Simulation summary

optB88-vdW//rev-vdW-DF2 gives CHCHCCH* dissociation to CHCHCC* + H* on the CoSi2(110) surface exposing both Co and Si (remark: the same calculation in rev-vdW-DF2 missed its lab check) an activation barrier relative to the adsorbed reactant of 1.81 eV. rev-vdW-DF2 gives the elementary step COOH* + * → COH* + O* on Ru(10-11) (remark: this method missed its lab check) an activation barrier relative to the adsorbed reactant of 0.69 eV. optB88-vdW//rev-vdW-DF2 gives the reaction Al(C2H5)(Cp)* → Al(C2H5)* + (Cp)* on Al/Ir-terminated IrAl(110) (remark: the same calculation in rev-vdW-DF2 missed its lab check; the barrier may be too low, as DFT didn't follow the whole path) an activation barrier relative to the adsorbed reactant of 1.19 eV. optB88-vdW//rev-vdW-DF2 gives SiF3N(CH3)2_ad → SiF2N(CH3)2_ad + F_ad on δ-Ni2Si (100) (Ni-terminated, axes b < a < c) (remark: the same calculation in rev-vdW-DF2 missed its lab check) an activation barrier relative to the adsorbed reactant of 1.03 eV and an ETS − E(gas-phase reactant) of -0.15 eV. rev-vdW-DF2 predicts that the reaction MoO2(CH3)I* → MoO2I* + CH3* on Mo(321) (remark: this method missed its lab check; only an estimate, as no saddle converged) has an activation barrier relative to the adsorbed reactant of 0.63 eV. optB88-vdW//rev-vdW-DF2 predicts that the reaction chd* → cyclo[CH2CHCHCHCHCH]* + H* on Si-terminated tetragonal WSi2(112) (chd: 1,3-cyclohexadiene) (remark: the same calculation in rev-vdW-DF2 missed its lab check) has an activation barrier relative to the adsorbed reactant of 1.38 eV and an ETS − E(gas-phase reactant) of -0.75 eV. r2SCAN+rVV10//rev-vdW-DF2 predicts that the reaction Ni(PF3)2* → Ni(PF3)* + PF3* on Ni/Si-terminated NiSi(111) (remark: the same calculation in rev-vdW-DF2 missed its lab check) has an activation barrier relative to the adsorbed reactant of 0.61 eV. RPBE//rev-vdW-DF2 gives CHNH2(ads) → NH2(ads) + CH(ads) on NbSi2(10-12) with Si termination (remark: the surface itself rearranges) an activation barrier relative to the adsorbed reactant of 0.89 eV. r2SCAN+rVV10//rev-vdW-DF2 predicts that the reaction TaHCl4* → TaCl4* + H* on Al-terminated Al3Ta(110) (remark: the same calculation in rev-vdW-DF2 missed its lab check) has an activation barrier relative to the adsorbed reactant of 0.32 eV. r2SCAN+rVV10//rev-vdW-DF2 predicts that the decomposition of CH2CCHC(CH2)OH* to CH2CCHC(CH2)O* and H* on the Sc/Si-terminated (010) surface of ScSi indexed with c < a < b (remark: the same calculation in rev-vdW-DF2 missed its lab check) has an activation barrier relative to the adsorbed reactant of 0.46 eV and an ETS − E(gas-phase reactant) of -2.75 eV. rev-vdW-DF2 gives the reaction SiH2Cl2* → SiHCl2* + H* on Si-terminated TiSi(210) (axes b < c < a) (remark: this method missed its lab check; it probably has a faster way to split) an activation barrier relative to the adsorbed reactant of 0.01 eV and an ETS − E(gas-phase reactant) of -1.50 eV. RPBE//rev-vdW-DF2 predicts that the reaction tmm* → CH2C(CH)CH2* + H* on Si-terminated tetragonal MoSi2(112) (tmm: trimethylenemethane) has an activation barrier relative to the adsorbed reactant of 1.44 eV. r2SCAN+rVV10//rev-vdW-DF2 predicts that the reaction CH2CH* → CH2* + CH* on Ru/Si-terminated CsCl-type RuSi(110) (remark: the same calculation in rev-vdW-DF2 missed its lab check) has an activation barrier relative to the adsorbed reactant of 1.63 eV. optB88-vdW//rev-vdW-DF2 predicts that CH2CNC(a) → CH2C(a) + CN(a) on the iridium (111) surface (remark: the same calculation in rev-vdW-DF2 missed its lab check) has an activation barrier relative to the adsorbed reactant of 0.63 eV. r2SCAN+rVV10//rev-vdW-DF2 gives the reaction Al(N(CH3)2)Br2* → Al(N(CH3)2)Br* + Br* on Al-terminated γ-TiAl(110) (remark: the same calculation in rev-vdW-DF2 missed its lab check; the slab's lower magnetic state isn't used) an activation barrier relative to the adsorbed reactant of 0.20 eV and an ETS − E(gas-phase reactant) of -2.47 eV. optB88-vdW//rev-vdW-DF2 predicts that Rh–acac bond cleavage in Rh(acac)2 adsorbed on Rh(211) yielding surface-bound Rh(acac) and acac fragments (acac: acetylacetonate) (remark: the same calculation in rev-vdW-DF2 missed its lab check) has an activation barrier relative to the adsorbed reactant of 0.33 eV. optB88-vdW//rev-vdW-DF2 predicts that the splitting of adsorbed BHN(C(CH3)(NCH3))(CH3) into surface-bound BH and N,N'-dimethylacetamidinate fragments on the (111) face of nickel (Me-amd: N,N'-dimethylacetamidinate) (remark: the same calculation in rev-vdW-DF2 missed its lab check) has an activation barrier relative to the adsorbed reactant of 0.83 eV. r2SCAN+rVV10//rev-vdW-DF2 gives the reaction H2* → 2 H* on Si-terminated PtSi(011) (axes b < a < c) (remark: the same calculation in rev-vdW-DF2 missed its lab check) an activation barrier relative to the adsorbed reactant of 0.31 eV and an ETS − E(gas-phase reactant) of 0.26 eV. RPBE//rev-vdW-DF2 gives the reaction Ti(CH3CH(CH3)OH)(CH3CH(CH3)O)3(NH2)* → Ti(CH3CH(CH3)O)3(NH2)* + CH3CH(CH3)OH* on N/Ti-terminated TiN(100) an activation barrier relative to the adsorbed reactant of 0.50 eV. r2SCAN+rVV10//rev-vdW-DF2 predicts that the reaction Al(CH3CH(CH2)CH3)3F* → Al(CH3CH(CH2)CH3)2F* + CH3CH(CH2)CH3* on Al-terminated Al3Ti(110) (remark: the same calculation in rev-vdW-DF2 missed its lab check; an earlier saddle may be higher; only an estimate, as no saddle converged) has an activation barrier relative to the adsorbed reactant of 0.50 eV. rev-vdW-DF2 predicts that the reaction Ru(CO)4* → Ru(CO)3* + CO* on Al-terminated RuAl(100) precovered with 3.7 C2H5 per nm² (1.07 nm² cell) (remark: this method missed its lab check on clean surfaces' barriers; it may split as it lands; the layer rearranges into a higher form than its reference, and a lower one may exist) has an activation barrier relative to the adsorbed reactant of 0.08 eV. rev-vdW-DF2 gives decomposition of surface-bound CH into carbon and H adatoms on Co(0001) (remark: this method missed its lab check) an activation barrier relative to the adsorbed reactant of 1.03 eV. RPBE//rev-vdW-DF2 predicts that the reaction Ni(Cp)* → Ni(cyclo[CCHCHCHCH])* + H* on Al/Ni-terminated NiAl(110) precovered with 3.2 I per nm² (lateral cell area: 0.94 nm²) (remark: the barrier may be too high, as the path starts above the reactants' lowest state) has an activation barrier relative to the adsorbed reactant of 2.21 eV and a reverse barrier referenced to the products adsorbed separately of 0.70 eV. rev-vdW-DF2 gives Co(CH2CHCH2)(CO)2(ads) → Co(CH2CHCH2)(CO)(ads) + CO(ads) on mixed-terminated (Al/Co) CoAl(110) (remark: this method missed its lab check; an earlier saddle may be higher) an activation barrier relative to the adsorbed reactant of 0.32 eV.